1. Gd-Ga-Al compound GdGaAl [P63/mmc, #194]: DFT-PBE volume 21.2 Å³ per atom
2. protactinium tantalum nitride (PaTaN3) [R3c, #161]: DFT-r2SCAN density 11.69 g/cm³, cohesive energy 7.30 eV/atom, states at Fermi level 0.734 per eV per atom